- amorphous 82.4ZrO₂·12.9La₂O₃·4.7Bi₂O₃: r2SCAN with HSE06's shift (remark: a learned potential made the glass) computed Tauc optical gap 4.53 eV, refractive index (633 nm) 2.189
- a-Ga₁₃Sn₁₁In₉Se₆₇: DFT-r2SCAN (remark: a learned potential made the glass) total dielectric constant (electronic + ionic) 15.3
- a-Si₀.₆₄Y₀.₂₈Ti₀.₀₈O₁.₄₂₃N₀.₂₉₁: DFT-HSE06 (remark: a learned potential made the glass) computed E_g including tail states 3.65 eV
- amorphous 90TiO₂·10SiO₂: r2SCAN+rVV10 (remark: a learned potential made the glass) material density 3.742 g/cm3, E 121 GPa, mean coordination of the cations 5.39, average bond length 1.906 Å, E_form -3.24 eV/atom